{"compound": "monoclinic Ag4Zn5Ga2", "space_group": "C2/m, No. 12", "method": "r2SCAN meta-GGA", "average net Bader charge per Ag atom [e]": -0.19, "average net Bader charge per Zn atom [e]": 0.18, "average net Bader charge per Ga atom [e]": -0.07}
{"compound": "ScVRh2Sb2", "space_group": "Pmn21", "method": "r2SCAN meta-GGA", "average net Bader charge per Sc atom [e]": 1.58, "average net Bader charge per V atom [e]": 1.20, "average net Bader charge per Rh atom [e]": -1.21, "average net Bader charge per Sb atom [e]": -0.18}
{"compound": "tetragonal Ag2CuGeTe4", "space_group": "I-4, No. 82", "method": "r2SCAN+rVV10", "average net Bader charge per Ag atom [e]": 0.12, "average net Bader charge per Cu atom [e]": 0.21, "average net Bader charge per Ge atom [e]": 0.42, "average net Bader charge per Te atom [e]": -0.22}
{"compound": "orthorhombic Ti6IrGa5", "space_group": "Immm, No. 71", "method": "r2SCAN meta-GGA", "average net Bader charge per Ti atom [e]": 1.06, "average net Bader charge per Ir atom [e]": -2.06, "average net Bader charge per Ga atom [e]": -0.86}
{"compound": "Chevrel-phase PuMo6Se8", "space_group": "R-3, No. 148", "method": "r2SCAN meta-GGA", "average net Bader charge per Pu atom [e]": 1.75, "average net Bader charge per Mo atom [e]": 0.82, "average net Bader charge per Se atom [e]": -0.83}
{"compound": "YScO2", "space_group": "R-3m", "method": "r2SCAN meta-GGA", "average net Bader charge per Y atom [e]": 2.18, "average net Bader charge per Sc atom [e]": 0.82, "average net Bader charge per O atom [e]": -1.50}
{"compound": "orthorhombic LaSc5Ru6", "space_group": "Immm, No. 71", "method": "r2SCAN meta-GGA", "average net Bader charge per La atom [e]": 0.88, "average net Bader charge per Sc atom [e]": 1.50, "average net Bader charge per Ru atom [e]": -1.40}
{"compound": "YRhB4", "space_group": "I4/mmm", "method": "r2SCAN meta-GGA", "average net Bader charge per Y atom [e]": 1.92, "average net Bader charge per Rh atom [e]": -0.50, "average net Bader charge per B atom [e]": -0.36}
{"compound": "orthorhombic Ca4NiSn8", "space_group": "Pmm2, No. 25", "method": "r2SCAN meta-GGA", "average net Bader charge per Ca atom [e]": 1.34, "average net Bader charge per Ni atom [e]": -0.63, "average net Bader charge per Sn atom [e]": -0.59}
{"compound": "orthorhombic Mg2Rh3Al", "space_group": "Cmmm, No. 65", "method": "r2SCAN meta-GGA", "average net Bader charge per Mg atom [e]": 1.59, "average net Bader charge per Rh atom [e]": -1.70, "average net Bader charge per Al atom [e]": 1.92}
{"compound": "CaPd4Si4", "space_group": "P42/nmc", "method": "r2SCAN meta-GGA", "average net Bader charge per Ca atom [e]": 1.46, "average net Bader charge per Pd atom [e]": -0.73, "average net Bader charge per Si atom [e]": 0.36}
{"compound": "tetragonal YPd2Zn9", "space_group": "I41/amd, No. 141", "method": "r2SCAN meta-GGA", "average net Bader charge per Y atom [e]": 1.70, "average net Bader charge per Pd atom [e]": -0.83, "average net Bader charge per Zn atom [e]": -0.01}
{"compound": "HgIn2ICl", "space_group": "C2/m", "method": "r2SCAN+rVV10", "average net Bader charge per Hg atom [e]": -0.09, "average net Bader charge per In atom [e]": 0.69, "average net Bader charge per I atom [e]": -0.56, "average net Bader charge per Cl atom [e]": -0.73}
{"compound": "monoclinic C5H7Cl4N2Sb", "space_group": "P21/c, No. 14", "method": "r2SCAN+rVV10", "average net Bader charge per Sb atom [e]": 1.67, "average net Bader charge per C atom [e]": 0.31, "average net Bader charge per N atom [e]": -1.33, "average net Bader charge per H atom [e]": 0.28, "average net Bader charge per Cl atom [e]": -0.63}
{"compound": "Ag4SF", "space_group": "P-1", "method": "r2SCAN meta-GGA", "average net Bader charge per Ag atom [e]": 0.37, "average net Bader charge per S atom [e]": -0.72, "average net Bader charge per F atom [e]": -0.76}
{"compound": "hexagonal La3BeVS7", "space_group": "P63, No. 173", "method": "r2SCAN meta-GGA", "average net Bader charge per La atom [e]": 1.95, "average net Bader charge per Be atom [e]": 1.68, "average net Bader charge per V atom [e]": 1.49, "average net Bader charge per S atom [e]": -1.29}
{"compound": "Ni3Zn2Sb", "space_group": "P-3m1", "method": "r2SCAN meta-GGA", "average net Bader charge per Ni atom [e]": -0.23, "average net Bader charge per Zn atom [e]": 0.30, "average net Bader charge per Sb atom [e]": 0.09}
{"compound": "tetragonal La2ScPt3Ge4", "space_group": "P-4m2, No. 115", "method": "r2SCAN meta-GGA", "average net Bader charge per La atom [e]": 1.62, "average net Bader charge per Sc atom [e]": 1.55, "average net Bader charge per Pt atom [e]": -1.32, "average net Bader charge per Ge atom [e]": -0.21}
{"compound": "tetragonal BaMg2CoGa", "space_group": "P4/mmm, No. 123", "method": "r2SCAN meta-GGA", "average net Bader charge per Ba atom [e]": 0.98, "average net Bader charge per Mg atom [e]": 1.19, "average net Bader charge per Co atom [e]": -2.74, "average net Bader charge per Ga atom [e]": -0.62}
{"compound": "tetragonal Sc4Ni5Al", "space_group": "P4/mmm, No. 123", "method": "r2SCAN meta-GGA", "average net Bader charge per Sc atom [e]": 1.48, "average net Bader charge per Ni atom [e]": -1.48, "average net Bader charge per Al atom [e]": 1.46}
{"compound": "β-K2SO4-type barium orthosilicate", "method": "r2SCAN meta-GGA", "average net Bader charge per Ba atom [e]": 1.61, "average net Bader charge per Si atom [e]": 3.28, "average net Bader charge per O atom [e]": -1.62}
{"compound": "Sb2SiTe4", "space_group": "R-3m", "method": "r2SCAN+rVV10", "average net Bader charge per Sb atom [e]": 0.57, "average net Bader charge per Si atom [e]": 0.44, "average net Bader charge per Te atom [e]": -0.40}
{"compound": "Zr2Ni14Si3", "space_group": "R-3m", "method": "r2SCAN meta-GGA", "average net Bader charge per Zr atom [e]": 1.80, "average net Bader charge per Ni atom [e]": -0.34, "average net Bader charge per Si atom [e]": 0.39}
{"compound": "triclinic C16H14N2S3", "space_group": "P-1, No. 2", "method": "r2SCAN+rVV10", "average net Bader charge per C atom [e]": 0.06, "average net Bader charge per H atom [e]": 0.08, "average net Bader charge per N atom [e]": -1.30, "average net Bader charge per S atom [e]": 0.16}